4H-SiC, Ti–vacancy complex (TiSi–VC), on a hexagonal C lattice site and a quasi-cubic Si lattice site, total spin moment 1 μB in the +1 charge state and 0 μB in the 0 charge state by HISS (remark: the spin is unsure; this method missed its lab check) -> transition level above valence band (+1/0) 1.70 eV, transition level below conduction band (+1/0) 1.98 eV
c-Si, N–Sn complex (NSi–SnSi), most stable geometry for each charge state by r2SCAN -> transition level above valence band (+1/0) 0.41 eV, pressure coefficient of the transition level's height above the valence band (+1/0) 8 meV/GPa, pressure coefficient of the transition level's depth below the conduction band (+1/0) -25 meV/GPa
beta-Si3N4, Pb incorporated on the Si sublattice (PbSi), most stable geometry for each charge state by r2SCAN (remark: not checked against measurements) -> transition level above valence band (0/-2) 2.45 eV, pressure coefficient of the transition level's height above the valence band (0/-2) -9 meV/GPa, pressure coefficient of the transition level's depth below the conduction band (0/-2) 23 meV/GPa
m-HfO2, Mo interstitial (Mo_i), most stable geometry for each charge state by HSE06 (remark: not checked against measurements) -> transition level above valence band (+2/+1) 3.48 eV, pressure coefficient of the transition level's height above the valence band (+2/+1) 41 meV/GPa, pressure coefficient of the transition level's depth below the conduction band (+2/+1) -41 meV/GPa
2H-AlN, Pd incorporated on the Al sublattice (PdAl), most stable geometry for each charge state by r2SCAN (remark: not checked against measurements) -> transition level above valence band (+1/0) 0.78 eV, pressure coefficient of the transition level's height above the valence band (+1/0) 10 meV/GPa, pressure coefficient of the transition level's depth below the conduction band (+1/0) 33 meV/GPa
bixbyite In2O3 (Ia-3, no. 206), S incorporated on the O sublattice (SO), total spin moment of 0 μB in the +2 charge state and 1 μB in the +1 charge state by HISS (remark: one charge is never the lowest (negative U); this method missed its lab check) -> transition level above valence band (+2/+1) 2.71 eV, transition level below conduction band (+2/+1) 0.84 eV
molybdenite (MoS2) (P6_3/mmc, no. 194), Ag interstitial (Ag_i) by HSE06 (remark: a lower state may be missing; a less sure level; may be too deep; less sure for a partly filled d or f shell; this method missed its lab check) -> transition level above valence band (+1/0) 1.30 eV, transition level below conduction band (+1/0) 0.15 eV
1T-HfS2 (P-3m1, no. 164), Al incorporated on the Hf sublattice (AlHf) by DD-RSH-CAM (remark: a lower state may be missing; this method missed its lab check) -> transition level above valence band (+1/-1) 0.31 eV, transition level below conduction band (+1/-1) 1.74 eV
zinc-blende SiGe (F-43m), Tc on Si's site, an ordered alloy, net spin 1 μB at charge 0 and 0 μB at charge -1 by r2SCAN (remark: this method missed its lab check) -> transition level above valence band (0/-1) 0.22 eV, transition level below conduction band (0/-1) 0.55 eV
FeSi-type RuSi (P213), interstitial Al by r2SCAN with HSE06 band edges (remark: an unsure finite-size correction; a lower state may be missing; spin-orbit coupling matters here, and is left out; this method missed its lab check) -> transition level above valence band (+3/+2) 0.34 eV, transition level below conduction band (+3/+2) 0.40 eV
HfZrO4 (Cmmm, no. 65), Ta incorporated on the Hf sublattice (TaHf) by r2SCAN with HSE06 band edges (remark: spin-orbit coupling matters here, and is left out; less sure for a partly filled d or f shell; the carriers may be the host's own; a charge may not be stable; the host's gap may be too narrow; this method missed its lab check) -> transition level above valence band (0/-2) 4.91 eV, transition level below conduction band (0/-2) 0.38 eV, transition level above valence band (-2/-3) 4.99 eV, transition level below conduction band (-2/-3) 0.31 eV
alpha-quartz SiO2, Ir interstitial (Ir_i), most stable geometry for each charge state by HSE06 (remark: not checked against measurements) -> transition level above valence band (+2/+1) 2.53 eV
Co substitutional at the Se site of freestanding single-layer 2H-MoSe2 by rev-vdW-DF2 (remark: its spin or shape changed in this method; such values missed their lab check) -> transition level above valence band (0/-1) 1.36 eV, transition level below conduction band (0/-1) 0.13 eV, transition level relative to the vacuum level (0/-1) -4.17 eV
hexagonal La2O3, Bi incorporated on the La sublattice (BiLa) by HSE06 (remark: spin-orbit coupling matters here, and is left out; r2SCAN misplaces the host's 4f levels; the host's gap may be too narrow) -> transition level above valence band (0/-3) 4.03 eV, transition level below conduction band (0/-3) 1.24 eV, transition level above valence band (-3/-4) 4.23 eV, transition level below conduction band (-3/-4) 1.04 eV
Mn substitutional at the Mo site of freestanding single-layer 2H-MoTe2 by r2SCAN+rVV10 with spin–orbit coupling (remark: such values missed their lab check) -> transition level above valence band (+1/0) 0.14 eV, transition level below conduction band (+1/0) 0.90 eV, transition level relative to the vacuum level (+1/0) -4.81 eV, transition level above valence band (0/-1) 0.74 eV, transition level below conduction band (0/-1) 0.30 eV, transition level relative to the vacuum level (0/-1) -4.21 eV
InGaZnO4 (P2/m, no. 10), Al–O complex (Al_Zn–O_i), cations ordered, energetically most favourable configuration at each charge by r2SCAN (remark: not checked against measurements) -> transition level above valence band (+1/-1) 0.94 eV, pressure coefficient of the transition level's height above the valence band (+1/-1) -16 meV/GPa, pressure coefficient of the transition level's depth below the conduction band (+1/-1) 35 meV/GPa
hafnon (HfSiO4), P–vacancy complex (PSi–VO), most stable geometry for each charge state by HSE06 (remark: not checked against measurements) -> transition level above valence band (+1/-1) 5.76 eV, pressure coefficient of the transition level's height above the valence band (+1/-1) 17 meV/GPa, pressure coefficient of the transition level's depth below the conduction band (+1/-1) 8 meV/GPa
h-BN (P63/mmc), C on B's site by r2SCAN+rVV10 with HSE06 band edges (remark: the host's gap may be too narrow; this method missed its lab check) -> transition level above valence band (+1/0) 3.47 eV, transition level below conduction band (+1/0) 2.05 eV, transition level above valence band (0/-1) 5.31 eV, transition level below conduction band (0/-1) 0.21 eV
zinc-blende ZnSe, As incorporated on the Se sublattice (AsSe) by DD-RSH-CAM (remark: a lower state may be missing; this method missed its lab check) -> transition level above valence band (+1/0) 0.33 eV, transition level below conduction band (+1/0) 2.76 eV, transition level above valence band (0/-1) 0.93 eV, transition level below conduction band (0/-1) 2.15 eV; vs experimental value: ZnSe (F-43m): defect level above the valence band 110 meV (for As, acceptor), defect level above the valence band 0.7 eV (for As, acceptor, Se site)
S-substitutional Zr in freestanding ML 1T-ZrS2 by HSE06 (remark: a charge is only barely stable; such values missed their lab check) -> transition level above valence band (-1/-2) 2.42 eV, transition level below conduction band (-1/-2) -0.36 eV, transition level relative to the vacuum level (-1/-2) -4.69 eV
wurtzite GaN (P6_3mc, no. 186), Cu incorporated on the Ga sublattice (CuGa), total spin moment of 3 μB in the +1 charge state and 2 μB in the 0 charge state by r2SCAN (remark: this method missed its lab check) -> transition level above valence band (+1/0) 0.14 eV, transition level below conduction band (+1/0) 2.22 eV
sapphire (Al2O3), C–vacancy complex (CO–VO), most stable geometry for each charge state by HSE06 (remark: its two charges lie on unlike sites or axes; not checked against measurements) -> transition level above valence band (+1/0) 4.00 eV, pressure coefficient of the transition level's height above the valence band (+1/0) 2 meV/GPa, pressure coefficient of the transition level's depth below the conduction band (+1/0) 49 meV/GPa
tetragonal BaTiO3 (P4mm, no. 99), Ni incorporated on the Ba sublattice (NiBa) by HSE06 (remark: the perfect host is probably unstable at 0 K; less sure for a partly filled d or f shell; the host's gap is unsure; this method missed its lab check) -> transition level above valence band (+1/0) 1.28 eV, transition level below conduction band (+1/0) 2.08 eV, transition level above valence band (0/-1) 3.06 eV, transition level below conduction band (0/-1) 0.31 eV
diamond-cubic Ge (Fd-3m), Re on Ge's site by DD-RSH-CAM (remark: an unsure finite-size correction; spin-orbit coupling matters here, and is left out; less sure for a partly filled d or f shell; this method missed its lab check) -> transition level above valence band (0/-1) 0.06 eV, transition level below conduction band (0/-1) 0.65 eV
added In atom in a-Si2N2O, ground-state site in each structural model, averaged over models by HSE06 on r2SCAN geometries (remark: not checked against measurements; a learned potential made the glass; charge or spin leaves the guest in some cells; the guest binds to a flaw of the glass in some cells) -> transition level above valence band (+1/0) 3.18 eV
ZrO2 (Pca21), As on O's site, on the 4a site with 3 Zr + 1 O neighbours at a mean 2.23 Å by G0W0 from r2SCAN + r2SCAN relaxation energies (remark: the host's gap may be too narrow; not converged with the cell's size; not checked against measurements) -> transition level above valence band (+3/+1) 2.62 eV
B1 MgO, Re incorporated on the Mg sublattice (ReMg) by HSE06 (remark: spin-orbit coupling matters here, and is left out; less sure for a partly filled d or f shell; the carriers may be the host's own; a charge may not be stable; the host's gap may be too narrow) -> transition level above valence band (+4/+3) 0.32 eV, transition level below conduction band (+4/+3) 6.22 eV
3R-InSe, W interstitial (W_i) by DD-RSH-CAM (remark: a lower state may be missing; spin-orbit coupling matters here, and is left out; less sure for a partly filled d or f shell; this method missed its lab check) -> transition level above valence band (+3/+2) 0.80 eV, transition level below conduction band (+3/+2) 0.65 eV, transition level above valence band (+2/0) 0.95 eV, transition level below conduction band (+2/0) 0.50 eV, transition level above valence band (0/-1) 1.26 eV, transition level below conduction band (0/-1) 0.19 eV
Se-substitutional N in freestanding ML GaSe by r2SCAN+rVV10 with spin–orbit coupling (remark: such values missed their lab check) -> transition level above valence band (+1/0) -0.19 eV, transition level below conduction band (+1/0) 2.75 eV, transition level relative to the vacuum level (+1/0) -6.24 eV, transition level above valence band (0/-1) 1.00 eV, transition level below conduction band (0/-1) 1.57 eV, transition level relative to the vacuum level (0/-1) -5.06 eV
ceria (CeO2), Cr interstitial (Cr_i) by HSE06 (remark: a lower state may be missing; less sure for a partly filled d or f shell; r2SCAN misplaces the host's 4f levels; an unsure finite-size correction; the host's gap may be too narrow; this method missed its lab check) -> transition level above valence band (+5/+4) 0.46 eV, transition level below conduction band (+5/+4) 3.17 eV